With DFT-r2SCAN, we obtain for Mg4RhPtIn2 (P-6m2) a N(E_F) including spin-orbit coupling of 0.48 per eV per atom.
Calculations on V3Cr2Ga (P4/mmm) with DFT-r2SCAN yield an E_form of -0.10 eV/atom.